Ag2Ga2TeSe3 (Fmm2) by r²SCAN => ΔE_mix vs. P-4m2 AgGaTe2 and P-4m2 AgGaSe2 8.524 meV/atom